{"compound": "O vacancy near the amorphous HfO2/amorphous Al2O3 interface", "system": "3-coordinated site (all Hf) in amorphous HfO2, 4.1 Å away from interface 1", "method": "TASK", "remark": "one site in one model; shallow levels aren't counted; a lower structure may be missing", "thermodynamically stable charge state with EF at the valence band maximum of amorphous HfO2 [e]": 2, "charge state of lowest formation energy at the conduction band minimum of amorphous HfO2 [e]": -2}